Calculated properties

When the gas-phase dissociative ionization e⁻ + AsH2(CF3) → AsH2⁺ + CF3 + 2 e⁻ is calculated with B2GP-PLYP-D3(BJ)//ωB97X-D3(BJ) (remark: not checked against measurements), the thermodynamic energy threshold E_thr at 0 K is 11.98 eV.
We ran B2GP-PLYP-D3(BJ)//ωB97X-D3(BJ) on the gas-phase dissociative electron attachment e⁻ + Pt(MeCp)Me → Pt(MeCp)⁻ (rearranged) + CH3 (remark: not checked against measurements; a ground state's spin is unsure) and found that its thermodynamic energy threshold E_thr at 0 K is 1.32 eV.